First-principles data

compound; symmetry; theory; mean distance from the Ta site to its 4 nearest neighbours [Å]
Cu2Ta2O7; C2; PBE; 1.870